DFT results

compound & symmetry & case & method & remark & result \\
\hline
BeCd₃Te₄ & Cm, No. 8 & - & AM05 & - & volume per atom 31.2 Å³/atom \\
Sc₃ZrCu₂ & P4/mmm, No. 123 & (001) plane strained biaxially by -2.4% & DFT-PBEsol & - & lowest ω_opt(Γ) (< 0 if imaginary) 93.51 cm⁻¹ \\
Sr2ZrMnO6 & Fm-3m & - & SCAN & not the ground state & net magnetic moment μ 0.30 μB per atom \\
RbCdAlBr₆ & P312, No. 149 & - & DFT-PBEsol & - & bulk modulus B0 15 GPa \\
MnIr3 & P4/mmm & - & DFT-r2SCAN & not the ground state & volume per atom 13.9 Å³/atom \\
Hf₄N₄At₃Br & Fmm2, No. 42 & - & DD-PBE0 & - & calculated bandgap energy 2.21 eV \\
Cd₃SnS₃Te & R3m, No. 160 & at the lattice parameters of Cd₃ZnS₃Te & LC-ωPBE & - & calculated bandgap energy 5.74 eV \\
SrCaAuSb & F4̄3m, No. 216 & - & BEEF-vdW & - & volume per atom 29.7 Å³/atom \\
RbScPH & P63mc & - & HSE06+BSE & - & lowest direct exciton binding energy 0.822 eV; photon energy of the first optically allowed exciton resonance 2.149 eV \\
Sr₃Sc₄O₉ & R3, No. 146 & - & rVV10 & doubtful: it includes the strain energy of another functional's geometry & ΔEf -3.47 eV atom⁻¹ \\
In₄GaAl₃As₈ & I4̄m2, No. 119 & - & DFT-PBEsol & without LO-TO splitting & highest phonon wavenumber at q = 0 (without LO–TO splitting) 341 cm⁻¹ \\
LiLuSTe & P3m1, No. 156 & - & DFT-HSE06 & - & calculated bandgap energy 2.49 eV \\